Calculated properties

Cs2LiYP2 (P-4m2)
functional: r2SCAN
mean atomic volume: 31 Å^3/atom

Na2AgSb (Cmcm)
functional: r2SCAN
incompressibility: 27 GPa